{"compound": "amorphous HfO2 with 6.7 OH per nm²", "system": "F atom (bonded to Mo, and to Hf of the surface) of intact adsorbed MoF6, coverage 0.84 per nm²", "method": "r2SCAN+rVV10", "remark": "one small patch, and a learned potential made the glass; partly dissociated, with a bond stretched by over 18%; a bond of the surface opens", "fluorine–molybdenum bond length [Å]": 2.24, "adsorbate–substrate bond distance d(F–Hf) [Å]": 2.09, "vertical position with respect to the top non-H surface atom prior to adsorption [Å]": -1.9}